Ba3Ti2Te6 (I4/mmm, No. 139) / MS-B86bl (remark: doubtful: it includes the strain energy of another functional's geometry) / heat of formation -1.2 eV per atom
ordered In0.2Ga0.8Sb (Imm2, No. 44) / r2SCAN+D3(BJ)-ATM / heat of formation -0.2 eV per atom
BaZrPt (P4/nmm, No. 129) / HSE06 / heat of formation -0.7 eV per atom
Zr3GaN (Cmcm, No. 63) / vdW-DF-cx (remark: doubtful: it includes the strain energy of another functional's geometry) / heat of formation -1.3 eV per atom
ScZr4NbSi4 (P4/m, No. 83) / r2SCAN+SOC (remark: doubtful: it includes the strain energy of another functional's geometry) / heat of formation -0.9 eV per atom
Ni2AuSn (Fm-3m, No. 225) / AM05 / heat of formation -0.2 eV per atom
SnP (C2/m) / r2SCAN+rVV10 / heat of formation 0.0 eV per atom
ZrSn2Se6 (C2/m, No. 12) / LDA / heat of formation -0.6 eV per atom
Pb3HgSn2Te6 (Amm2, No. 38) / r2SCAN+SOC (remark: doubtful: it includes the strain energy of another functional's geometry) / heat of formation -0.3 eV per atom
Zr2InC (R3m, No. 160) / PET-OMAD-S (machine-learned potential) / heat of formation -0.8 eV per atom
MgIrRhAl (F-43m, No. 216) / r2SCAN / heat of formation -0.8 eV per atom
HfPb (Cmcm) / PET-MAD-S 1.6 (machine-learned potential) / heat of formation 0.1 eV per atom
RhAl3 (P6_3/mmc, No. 194) / MS-B86bl / heat of formation -0.7 eV per atom
Cs2TiIBr4Cl (I4mm, No. 107) / PBEsol / heat of formation -1.7 eV per atom
YScPtPd (F-43m) / PBEsol / heat of formation -1.0 eV per atom
K2TiBr4Cl2 (I4/mmm) / PBEsol / heat of formation -1.7 eV per atom